| formula | space group | case | functional | remark | result |
|---|---|---|---|---|---|
| zinc-blende ZnTe | - | substitutional Cu on the Zn site, lowest formation energy configuration for each q | DFT-r2SCAN | not checked against measurements | trace of the relaxation volume tensor for q = -1, E_F at the VBM -8.9 Å3; defect relaxation volume in charge state -1 at E_F = E_CBM -25.1 Å3; change in formation energy per unit tensile biaxial strain in the (001) plane for charge state -1 with the Fermi level at the valence band maximum 25 meV/%; strain sensitivity of the charged-state formation energy at the VBM, q = -1, uniaxial tensile stress along [110], signed per unit tensile strain 13 meV/% |
| Si₀.₅Ge₀.₅(100) with every dimer's Si capped by OH and its Ge by H, the OH groups on alternate sides of the row | - | band of the Mo-Cl stretch of Cl bonded to Mo (mixed with the skeletal bend at Mo bonded to Cl and three O; one mode per cell) at the reacting site after the step O-H* + MoO2Cl2 → O-MoO2Cl* + HCl, 1.2 nm² per periodic cell | DFT-PBEsol | not checked against measurements; one random arrangement of the alloy; the product may have lower forms; rough, from few k-points | infrared intensity per cell, sum of the two in-plane polarizations 0.2 km/mol |
| Ge on Si's site near the interface of SiO2 on Si0.75Ge0.25(110) strained to Si | - | 1.1 Å into the amorphous SiO2 from interface 1, at a site bonded to 4 O, Fermi level at the VBM of Si0.75Ge0.25, against Ge and Si | DFT-HSE06 | one site in one model; not checked against measurements | E^f (q = 0) 3.76 eV |
| reaction HCl* → Cl* + H* on Ru/Si-terminated CsCl-type RuSi(110) precovered with 6.2 P per nm² | - | slab cell with a surface area of 0.97 nm² | rev-vdW-DF2 | this method missed its lab check on clean surfaces' barriers | reaction barrier measured from the adsorbed reactant 0.26 eV; E_a,app (from the gas-phase reactant) -0.01 eV |
| Cl on O's site in amorphous In-Ga-Zn oxide (In:Ga:Zn = 2:1:2) | - | at an O site originally bonded to Ga at 1.80 Å, Zn at 1.96 Å, In at 2.10 Å | DD-PBE0 | a learned potential made the glass; not checked against measurements; one site in one model | Fermi level, counted upwards from the conduction band minimum, at which the ion takes two electrons and parts into a neutral O vacancy and a distant ion (charge +1) 0.11 eV |
| glassy HfSiO₄ | - | reaction Hf-O + CH3OH → Hf-OCH3 + H-O of one molecule with one Hf-O bond, final state of the reaction at one typical site: 2.02 Å bond, attacked Hf with 6 O neighbors, leaving O with 3 Hf neighbors, angles to the bond 113° and 147° | r²SCAN+rVV10 | a learned potential made the glass; other bonds change too; the attacked bond doesn't fully break | distance of the departing oxygen atom from the attacked hafnium atom 2.42 Å; Hf–O distance (attacked atom to the molecule's O) 1.95 Å; O–H distance (O from the molecule, H the transferred atom) 2.39 Å; d(O_leaving–H_transferred) 0.99 Å |
| (0001) slab in vacuum with 6 cation layers cleaved from bulk wurtzite AlN (space group P6_3mc) | - | 2×2 supercell, 1 NH₂⁻ adsorbed on the positive surface and as many H⁺ on the negative surface per 33 Å² cell | r²SCAN+rVV10 | not checked against measurements; without spin, though a triplet is lower in r2SCAN+rVV10; it may have no barrier to the lower form; only metastable | effective coordination number in cation layer 1, counted from the positively polarized surface 3.5; effective coordination number in cation layer 2, counted from the positively polarized surface 3.9; effective coordination number in cation layer 3, counted from the positively polarized surface 3.8; effective coordination number in cation layer 4, counted from the positively polarized surface 3.9; effective coordination number in cation layer 5, counted from the positively polarized surface 3.9; effective coordination number in cation layer 6, counted from the positively polarized surface 3.8 |
| wurtzite GaN | P63mc | Li on Ga's site next to Sc on Ga's site, charge 0, spin 1, about Cs symmetry, nucleus: Ga with 4 N at 1.93 to 1.96 Å, 1.96 Å from the atom with the most spin, mean of 2 alike | DFT-HSE06 | the isotropic part lacks core polarization | ⁶⁹Ga isotropic hyperfine coupling -48.5 MHz; dipolar hyperfine coupling T(⁶⁹Ga) (A∥ = A_iso + 2T) 1.45 MHz |
| [Ge(C₂H₃NO₂)(OH)₄]2- in aqueous media | - | octahedral, singlet, ligand bound by 1 O on N and 1 carbonyl O; ligand, in any protonation state: acetohydroxamate | ωB97M-V/SMD//B3LYP-D4 with no outer waters | - | intrinsic atomic orbital partial charge on germanium 1.61 e; intrinsic atomic orbital charge on the acetohydroxamate ligand -1.26 e; ⟨q_IAO⟩ of the OH ligands -0.59 e; IAO charge on the most positive H 0.379 e |
| O_i in a-In-Ga-Zn-O (In:Ga:Zn = 4:2:3) | - | - | DFT-HSE06 | a learned potential made the glass; not checked against measurements; it may sooner change its charge at most sites; a lower hop is often missed | standard deviation over sites of the lowest single-hop barrier (charge 0, the O-O bond passes to another pair of O) 0.23 eV |
| monoclinic HfO₂ | P2₁/c | S-Ca pair (S_O–Ca_Hf), q = +2, 3-fold coordinated O site, host O–Hf bond lengths 2.04–2.14 Å | DFT-r2SCAN | such values missed their lab check | initial-state ΔE_B(O 1s) w.r.t. perfect crystal (one atom at r = 3.2 Å from defect center, higher-valued of 2 site types at this r) 0.69 eV; initial-state O 1s core-level binding energy shift relative to the pristine crystal for an atom 3.4 Å from the defect center 0.68 eV; initial-state O 1s core-level binding energy shift relative to the pristine crystal for an atom 3.5 Å from the defect center 1.09 eV; initial-state O 1s core-level binding energy shift relative to the pristine crystal for an atom 3.9 Å from the defect center 0.66 eV; initial-state O 1s core-level binding-energy shift relative to the perfect crystal (single atom 4.0 Å from the defect center, lower value of the 2 inequivalent sites at that distance) 0.51 eV; initial-state ΔE_B(O 1s) w.r.t. perfect crystal (one atom at r = 4.0 Å from defect center, higher-valued of 2 site types at this r) 0.66 eV |
| bare (0001)-oriented Ru | - | band of the Al-C stretch of CH3 bonded to Al (one mode per cell) at the reacting site before the step AlMe2* → AlMe* + Me* (earlier: AlMe3 monomer dissociates at its bond to Me), 1.0 nm² per periodic cell | DFT-PBEsol | one Me had left the Al atom beforehand, which the equation doesn't show; other bonds also changed, which the equation doesn't show | average bond length for the stretching mode 1.956 Å |
| tetragonal WSi₂ | I4/mmm | substitutional vanadium on the W site | PBEsol on r²SCAN geometries | not checked against measurements; may not be converged with the cell's size | V impurity formation energy, referenced to bulk V and bulk W -0.45 eV |
| amorphous In-Ga oxide (In:Ga = 1:2) | - | Ga atom (bonded to 4 O; 2.75 Å from the defect) at interstitial H (charge +1; as a hydroxyl; nearest metals Ga at 2.6 Å, Ga at 2.6 Å, Ga at 2.7 Å, Ga at 3.1 Å and In at 3.3 Å) | DFT-r2SCAN | not checked against measurements; a learned potential made the glass; includes a lasting rearrangement of the glass; without the cell's charged background, about 0.2 eV higher per unit of positive charge; with the core hole its sign may differ | ΔE_B(Ga 1s, initial state) with respect to the pristine-film Ga average 0.32 eV; Ga 1s binding energy shift in the initial-state approximation, relative to the same atom without the defect 0.23 eV |
| amorphous Ga-Zn mixed oxide with a molar Ga-to-Zn ratio of 1:1 | - | Ga atom (bonded to 4 O at 1.82 to 1.90 Å) (the higher in coupling of 2 such), melt-quench model no. 6, without defects | r²SCAN with semicore states | such values missed their lab check; a learned potential made the glass | C_Q(⁷¹Ga) 27.0 MHz |
| silicon (001) (clean, 2x1 reconstruction) | - | gain peak (mostly the Ge-H stretch of GeH bonded to three Si) in the infrared difference spectrum (after less before, reacting groups only, field normal to the surface, 20 cm-1 line width) of the step NH3(g) → NH2* + H* (at neighbouring atoms of two dimers in one row (bare Ge and bare Ge)), 2.4 nm² per periodic cell | r²SCAN+rVV10 | not checked against measurements; the product may have lower forms | ΔI_IR gained per cell (equal-height single line) 15 km/mol |
| diffusion of the pair of substitutional Ru and a vacancy on Al sites along the coincidence interface of Al3Sc(111) with O-terminated α-quartz SiO2(0001) | - | 3:4 coincidence cell, rotation angle 30°, SiO₂ strained by 1.7% and 1.7% | RPBE | the same calculation in r2SCAN missed its lab check; an idealized interface; a lower structure may exist | diffusion barrier along [10-1] 2.02 eV; diffusion barrier along [-12-1] 2.02 eV; lowest-direction migration energy relative to bulk 0.19 eV; migration barrier in the easiest direction minus the bulk's, plus the segregation energy -2.10 eV |
| monoclinic ZrO2 | P21/c | Pt on Zr's site, charge -3, spin 1/2, about C1 symmetry, nucleus: O with 2 Zr at 1.98 to 2.09 Å and 1 Pt at 2.02 Å, 2.02 Å from the atom with the most spin | DFT-HSE06 | this charge is never the stable one | Fermi contact hyperfine coupling a_iso of ¹⁷O -22.3 MHz; anisotropic part b of the ¹⁷O hyperfine interaction (A∥ = a_iso + 2b) -2.47 MHz; electric quadrupole interaction constant eQV_zz/h of O-17 -3.65 MHz; η 0.20; net spin within the atom's Voronoi cell 0.017 electrons; s-orbital spin population in the atom's PAW sphere 0.002 electrons |
| (10-14) NiCl₂ surface | - | reaction Ni* + 2 Cl* + Hacnac(g) → Ni vacancy + NiCl(acnac)(g) + HCl(g) (acnac = 4-iminopent-2-en-2-olate) at a top Ni atom (originally bonded to 5 Cl), 1.44 nm² slab cell | RPBE//r²SCAN+rVV10 | r2SCAN+rVV10 missed its lab check on which materials etch; another spin state is close in energy | overall ΔE per removed atom 1.28 eV |
| cubic Y₂O₃ | - | O-Zr pair (Oᵢ–Zr_Y), charge 0, spin 1/2, on the Y site with 6 O at a mean 2.28 Å, about C1 symmetry, nucleus: O with 1 O at 2.17 Å, 1 Zr at 2.20 Å and 3 Y at 2.27 to 2.48 Å, 2.17 Å from the atom with the most spin | DFT-HSE06 | this charge is never the stable one | smallest-magnitude principal value of the ¹⁷O hyperfine tensor -14.5 MHz; principal component of A(¹⁷O) with the second-largest magnitude -15.2 MHz; largest-magnitude principal value of the ¹⁷O hyperfine tensor -182 MHz; A_iso^core(¹⁷O) 48.0 MHz |
| O vacancy near the HfO₂/SiO₂/Si₀.₇₅Ge₀.₂₅(001) interface (Si₀.₇₅Ge₀.₂₅ strained to Si) | - | 0.3 Å into the Si0.75Ge0.25 from interface 1, the upper (001) face of Si0.75Ge0.25 against SiO2, total charge 0, reaction: Si-Si + H2S → Si-SH + H-Si | DFT-r2SCAN | one path at one site in one model; an end point may not be fully relaxed; more than one step, with one saddle converged; not checked against measurements | E_TS relative to neutral site + H₂S(g) 0.72 eV |
| hexagonal (wurtzite) ZnO(0001), hydroxylated with 5.6 bridging OH per nm² | - | reaction O-H* + SiCl4 → O-SiCl3* + HCl (first ligand exchange), A_cell = 1.08 nm² | HSE06-D3(BJ)//r²SCAN+rVV10 | other bonds change too; the polar slab has an unscreened field | calculated energy gap of the reacted thin slab including surface states once any gaseous product has left 2.90 eV; highest occupied level of the slab relative to the vacuum level after the reaction and removal of any gaseous product -6.02 eV; lowest unoccupied orbital energy of the slab on the vacuum scale after the step, once any gaseous product has left -3.12 eV |
| cubic C | Fd-3m | Tc at a substitutional site, charge 0, spin 1/2, about D2d symmetry, nucleus: C with 4 C at 1.50 to 1.56 Å, 2.59 Å from the atom with the most spin, mean of 8 alike | r²SCAN on HSE06 geometries | - | net spin within the atom's Voronoi cell 0.007 electrons |
| amorphous HfO2 on amorphous Al2O3 | - | Al atom (bonded to 3 O at 1.84 to 1.85 Å; 1.8 Å from the defect's centre; at the interface) at an O vacancy (charge 0; 0.5 Å into the amorphous HfO2 from the interface) in a stack | PBEsol ΔSCF on HSE06 geometries | atoms' shifts narrowly missed their lab check; one small model of the interface; the frozen core made Al's shifts 12% off in test molecules | Al 2p BE shift vs. the same atom without the defect -1.15 eV; initial-state contribution to the Al 2p core-level shift relative to the same atom without the defect -0.52 eV; final-state relaxation contribution to the Al 2p BE shift vs. the same atom with no defect -0.63 eV |